compound & symmetry & case & functional & surface energy γ [J/m²] \\
\hline
Ir3NiO6 & P2/m & (11-1) surface plane, top layer O, then 2 O & r2SCAN meta-GGA & 1.3 \\